Simulation summary

| formula | symmetry | method | result |
|---|---|---|---|
| GaNbZn2 | I4/mmm | r²SCAN | mean atomic volume 16 Å3/atom |
| ScSiTe3 | R-3 | r2SCAN+D4 | m*_DOS,e 3.28 m₀; minimum CB to CB+1 separation ΔE_min around the CBM 0.60 eV; m*_e along the lightest axis 0.53 m₀; energy separation to the next conduction band at the CBM 0.69 eV; hole density-of-states effective mass 1.50 m₀; minimum VB1–VB2 splitting over states near the VBM 0.00 eV |